rhombohedral Pt$_{3}$Te$_{2}$ (space group R32) / HSEsol / mean density of states in a window of roughly ±0.2 eV centred on E$_{F}$: 0.255 states/eV per atom
Zn6Si2NF (space group Fm-3m) / r2SCAN / mean density of states in a window of roughly ±0.2 eV centred on E$_{F}$: 0.252 states/eV per atom
tetragonal ZrGaAl$_{2}$ (space group P4/mmm) / LDA / mean density of states in a window of roughly ±0.2 eV centred on E$_{F}$: 0.459 states/eV per atom / mean Fermi speed: 6.855 10⁵ m/s / Voigt–Reuss–Hill shear modulus: 60.77 GPa / isotropic Young's modulus in the Voigt–Reuss–Hill (VRH) scheme: 154.4 GPa / elastic constant C$_{11}$: 187.1 GPa / elastic constant C$_{12}$: 89.74 GPa
AlB2-type HfB2 (space group P6/mmm) / r2SCAN / mean density of states in a window of roughly ±0.2 eV centred on E$_{F}$: 0.099 states/eV per atom
monoclinic Si$_{2}$Ge$_{3}$C (space group Cm) / PBEsol / mean density of states in a window of roughly ±0.2 eV centred on E$_{F}$: 0.093 states/eV per atom
rhombohedral AuAgO$_{2}$ (space group R-3m) / rSCAN / mean density of states in a window of roughly ±0.2 eV centred on E$_{F}$: 0.427 states/eV per atom / mean Fermi speed: 3.334 10⁵ m/s
tetragonal ZrIr$_{6}$Al (space group P4/mmm), +1% [001] uniaxial strain / BLYP / mean density of states in a window of roughly ±0.2 eV centred on E$_{F}$: 0.877 states/eV per atom
monoclinic Pt$_{2}$Sn$_{3}$ (space group P2$_{1}$/m), (010) in-plane biaxial strain of +3%, no out-of-plane cell relaxation / r2SCAN / mean density of states in a window of roughly ±0.2 eV centred on E$_{F}$: 0.399 states/eV per atom / strain energy per atom: 24.00 meV per atom / ⟨σ$_{∥}$⟩ (tension positive): 5.085 GPa